[DFT (PBEsol)] monoclinic Au2Rb2I5Cl (Cm) (remark: doubtful): direction-averaged hole mass mh (harmonic mean) = 0.230 mₑ